Computed values

RbZn4P2Bi (R-3m), on the lattice of RbCd4P2Bi; GGA-PBEsol; calculated bandgap energy 0.00 eV